La10Ge3As3 (P-62m, no. 189) by HSE06 => density of states within about 0.4 eV of the Fermi energy 0.746 states/eV per atom
V4CrMn3 (P4/mmm) by HISS (remark: doubtful: the average over energy may be far from the value at the Fermi level itself, and can even change the other way) => density of states within about 0.4 eV of the Fermi energy 0.325 states/eV per atom
A15 V3Pd (Pm-3n, no. 223) by PBEsol => density of states within about 0.4 eV of the Fermi energy 1.351 states/eV per atom, G_VRH 86.30 GPa, Hill-averaged Young's modulus 228.4 GPa, C11 380.8 GPa, C12 133.0 GPa, C44 67.51 GPa
Pd9AuSn2 (P4/mmm, no. 123), neutral vacancy on the tin sublattice, 24 atoms per supercell by HSE12s => density of states within about 0.4 eV of the Fermi energy 0.599 states/eV per atom
Mg4IrPdGe2 (P-6m2, no. 187), substitutional tin impurity at the germanium site (next to 3 Ir), dopant: Sn, 12.5% by LDA => density of states within about 0.4 eV of the Fermi energy 0.203 states/eV per atom
MoRu4Al3 (P4/mmm, no. 123) by mTASK => density of states within about 0.4 eV of the Fermi energy 0.344 states/eV per atom
Pt3Ni2CuAl6 (Cmmm), neutral Al vacancy (next to 6 Al, 4 Ni and 4 Pt), 24-atom cell by AM05 => density of states within about 0.4 eV of the Fermi energy 0.379 states/eV per atom
Au4Ag2Cd3 (C2/m, no. 12) by r2SCAN => density of states within about 0.4 eV of the Fermi energy 0.263 states/eV per atom